Computed values

r2SCAN gives a (10-11)-oriented surface of NiAuBi2 (#164) (top layer a half layer of Ni, then Bi) a work function of 4.36 eV.
r2SCAN gives the (010) surface of Cu2HgSiSeS3 (Cm) (ending in Cu over S, from the bulk band edges) an ionization potential of 5.54 eV.
r2SCAN with HSE06 band edges gives the V_F defect in BaSr2GaO4F (#140) a transition level above valence band (+1/0) of 3.64 eV, a transition level below conduction band (+1/0) of 2.09 eV, a transition level above valence band (0/-1) of 5.06 eV and a transition level below conduction band (0/-1) of 0.67 eV.
r2SCAN+rVV10 with HSE06 band edges predicts that the Sn_As defect in Sr3As4 (#43) (site 16b at 0.09 0.5 0.0) has a unpaired electrons (charge +1) of 0.00, a unpaired electrons (charge 0) of 1 and a unpaired electrons (charge -1) of 0.00.
HSE06 gives the (11-1) surface of C8H8Br2CoN2S2 (C2/c) (ending in H over H and C, from the bulk band edges) an ionization potential of 6.71 eV.
HSE06 gives the Mg_Cu defect in La2Cu2O2TeS (#99) (remark: further charges may be stable) a transition level above valence band (+1/-1) of 2.03 eV and a transition level below conduction band (+1/-1) of 0.28 eV.
r2SCAN with HSE06 band edges gives the Ge_B defect in zinc blende BP (#216) (in the growth that favours it most) (remark: further charges may be stable) a formation energy with Fermi level at valence band top (charge +1) of 0.86 eV and a formation energy with Fermi level at valence band top (charge 0) of 2.77 eV.
r2SCAN with HSE06 band edges gives interstitial H in ZnAl2Se4 (I-4) (in the growth that favours it most) a formation energy with Fermi level in mid gap of 1.66 eV.
r2SCAN predicts that Ca2CrN3 (#2) has a nearest neighbours (Cr–N) of 1.69 Å and a nearest neighbours (Ca–N) of 2.42 Å.
r2SCAN gives a (110)-oriented surface of Cr3Si-type Nb3Rh (top layer Nb, then Nb and Rh) a work function of 3.99 eV.
r2SCAN with HSE06 band edges gives the V_Sn defect in gamma-Sn3N4 (site 16d at 0.5 0.5 0.5) (remark: further charges may be stable) a unpaired electrons (charge +4) of 0.00, a unpaired electrons (charge +3) of 1, a unpaired electrons (charge +2) of 0.00 and a unpaired electrons (charge 0) of 0.00.
r2SCAN with HSE06 band edges predicts that the V_Se defect in Ag2HgSiSe2S2 (#42) (remark: further charges may be stable) has a transition level above valence band (+2/0) of 0.31 eV and a transition level below conduction band (+2/0) of 0.75 eV.